Calculated properties

When Sr on Al's site in wurtzite AlN [P63mc] (charge +2, spin 3/2, about Cs symmetry, nucleus: N with 4 Al at 1.87 to 1.89 Å, 2.78 Å from the atom with the most spin) is calculated with HSE06 hybrid DFT (remark: the ground state is unsure), the ¹⁴N isotropic hyperfine coupling constant is 1.35 MHz, the axial part b of the ¹⁴N hyperfine interaction (A∥ = a_iso + 2b) is 1.36 MHz, the ¹⁴N quadrupole coupling constant e²qQ/h is 0.26 MHz, the quadrupole asymmetry parameter is 0.55, the net spin within the atom's Voronoi cell is 0.072 electrons and the integrated s spin density inside the atomic PAW sphere is 0.003 electrons.